Simulation summary

formula; space group; system; theory; remark; result
W2MoCrN4; Cm; (010) surface, 5.7 Å film; GGA-PBE; doubtful; "D(E) averaged from about 0.2 eV below to about 0.2 eV above EF 0.478 states/eV per atom; spin polarization P close to the Fermi level -15.95 %; highest spin moment of any atom 1.311 μB"
Cd3Hg3S3Te2Se; P31m, #157; -; Stillinger-Weber (force field); -; "Hill-averaged shear modulus GH 23.64 GPa; Young's modulus (Voigt–Reuss–Hill average) 61.65 GPa; largest normal-mode wavenumber at the simulation cell's Brillouin-zone center 349.9 1/cm; excess enthalpy over a mechanical mixture of P3m1 CdHgSSe and P3m1 CdHgSTe -0.181 meV per atom"
Cd3In2GeO8; Cm; -; DFT-LDA; -; enthalpy of formation -1.63 eV atom⁻¹
Bi2Sb2SeTe5; Cm, #8; (010) surface plane, 6.4 Å film; GGA-PBEsol; -; "average distance from each atom to its closest neighbor 2.858 angstrom; film thickness t from the outermost nuclear positions 5.734 angstrom; smallest interatomic separation 2.669 angstrom"